DFT results

According to ωB97X-D3(BJ), gaseous Ru(vtms)(CO)3⁻ (doublet, rearranged, anion of: tricarbonyl(vinyltrimethylsilane)ruthenium) has a shortest Ru-C distance of 1.869 Å.

According to HSE06 ΔSCF on r2SCAN+rVV10 geometries, a C atom (in C2H6N; bonded to 3 H and N; one of 2 alike) of reacted HfCp(NMe2)3 (split into C9H17FHfN2 (with F from the slab, with no bond to the surface) and C2H6N (on Si)) on Si(100)-(2×1), with one F on each dimer atom (coverage 0.85 per nm²) (remark: not checked against measurements; other products may be lower) has a core-level C 1s binding-energy shift (relative to C bonded to 3 H and N in gaseous HfCp(NMe2)3) of 0.40 eV.

At the HSE06 (relaxed in HSE06) level, interstitial H in amorphous In-Sn-Zn oxide (In:Sn:Zn = 1:1:1) (mean over samples) (remark: a learned potential made the glass; the activation energy is too high, to judge by measurements on In-Ga-Zn oxides) shows a long-range migration barrier from the deepest site (charge +1) of 1.41 eV.

According to HSE06-D3(BJ), the band of the umbrella of CH3 bonded to Si (3 modes per cell) at the reacting site after the step N-H* + SiMe3(NMe2) → N-SiMe3* + HNMe2 on NH2/NH-terminated β-Si3N4(10-10) (4.5 NH2 nm⁻², 4.5 NH nm⁻²) (cell area 1.3 nm²) (remark: such values missed their lab check in r2SCAN+rVV10; the product may have lower forms) has a harmonic wavenumber (intensity-weighted mean) of 1274 cm-1.

According to RPBE//rev-vdW-DF2, the decomposition of surface-bound HCHO to surface-bound CH2 and O on Ir(111) with 7.8 coadsorbed CO per nm² (surface cell area 1.03 nm²) (remark: the layer rearranges into a higher form than its reference, and a lower one may exist; the reactant is unbound in this method, so this means little) has an activation barrier from the adsorbed reactant of 1.18 eV.

At the harmonic transition-state theory on r2SCAN+rVV10//rev-vdW-DF2 level, the reaction C2H2* → 2 CH* on Al-terminated θ-CuAl2(001) precovered with 5.5 N per nm² (surface cell area 1.46 nm²) (remark: the same calculation in rev-vdW-DF2 missed its lab check on clean surfaces' barriers; the barrier may be too high, as the path starts above the reactants' lowest state; the surface itself rearranges; the layer rearranges into a higher form than its reference, and a lower one may exist; any barrier to entering the layer is left out) shows a log10 of the reaction probability per collision from the gas (300 °C, if the layer doesn't block it) of 0.0.

At the PBEsol ΔSCF on r2SCAN geometries level, an O atom (bonded to 3 Mo at 2.07 to 2.18 Å; 3.3 Å from the defect's centre; 1.3 Å outside the electrode's outer plane) at Ti on Al's site (2.3 Å into the amorphous Al2O3 from the electrode's outer plane) in a stack of amorphous Al2O3 between Mo(110) electrodes with 6.2 more O per nm² (remark: atoms' shifts narrowly missed their lab check; one small model of the interface; the stack has a lower, rebuilt form; includes a wider rearrangement of the stack; atoms move off their sites; the oxide's binding energies are probably too high) shows a core-level O 1s binding energy (from the Fermi level, calibrated to one measured line) of 530.69 eV.

According to ωB97M-V//ωB97X-D3(BJ), the reactant complex of the gas-phase protolysis Ti(N(CH3)2)2Cl2 + HCOOH → Ti(N(CH3)2)(HCOO)Cl2 + HN(CH3)2 (singlet) (remark: not checked against measurements) has an enthalpy at 298 K relative to the separated reactants of -40.7 kJ/mol.

At the HSE06 on r2SCAN geometries level, the recoil ejection of OH from the surface of hydroxylated monoclinic HfO2(-111), with 2.3 terminal OH, 2.3 bridging OH and 2.3 H2O per nm² (kick along the outward normal to the group OH as a whole, which has 1 O-Hf bond to the surface and whose O lies 0.56 Å below the highest atom, 1.31 nm² cell at 0 K) (remark: not checked against measurements) shows a frozen-atom removal energy (to take neutral OH far away with every atom frozen) of 5.93 eV.

According to PBEsol (partly with r2SCAN force constants) + T-matrix and Boltzmann transport, C_{Zn} in sphalerite zinc monoselenide (electrically neutral) (remark: the same calculation in r2SCAN missed its lab check; from a small supercell, whose images affect the defect strongly) has a lattice thermal conductivity at 300 K (1e17 defects/cm³) of 18.1 W/(m K), a lattice thermal conductivity at 300 K (1e18 defects/cm³) of 17.9 W/(m K), a lattice thermal conductivity at 300 K (1e19 defects/cm³) of 16.3 W/(m K), a lattice thermal conductivity at 300 K (1e20 defects/cm³) of 10.5 W/(m K) and a lattice thermal conductivity at 300 K (1e21 defects/cm³) of 4.23 W/(m K).

At the DFT-HSE06 level, V_O defect in the interface region of SiO2 on Ge(001) (z = 5.3 Å into a-SiO2 (z = 0 at interface 2), bonding neighbors: 2 Si) (remark: one site in one model; one charge is only metastable; this method missed its lab check) shows a transition level above valence band of Ge (+2/+1) of -0.68 eV, a transition level below conduction band of Ge (+2/+1) of 1.34 eV, a transition level above valence band of amorphous SiO2 (+2/+1) of 2.93 eV, a transition level below conduction band of amorphous SiO2 (+2/+1) of 4.54 eV, a transition level above valence band of Ge (+2/0) of -1.83 eV and a transition level below conduction band of Ge (+2/0) of 2.50 eV.

At the LAK ΔSCF on r2SCAN geometries level, an O atom (bonded to 1 Mg at 2.09 Å, 2 Zr at 2.12 to 2.22 Å and 1 Hf at 2.12 Å; bonded to the added Mg; 3.8 Å into the orthorhombic Hf0.5Zr0.5O2 from the electrode's outer plane that the polarization points towards) at Mg on Hf's site (3.0 Å into the orthorhombic Hf0.5Zr0.5O2 from the electrode's outer plane that the polarization points towards) in a stack of TiN(111)/orthorhombic Hf0.5Zr0.5O2/TiN(111) stack with 5.6 additional O atoms per nm² (remark: atoms' shifts narrowly missed their lab check; one small model of the interface; the oxide has a head-to-head domain wall; the shift's zero is unsure by a few tenths of an eV) shows a core-level O 1s binding-energy shift (relative to the mean line 3 to 5.5 Å from the metal in the orthorhombic Hf0.5Zr0.5O2 without the defect) of -0.07 eV.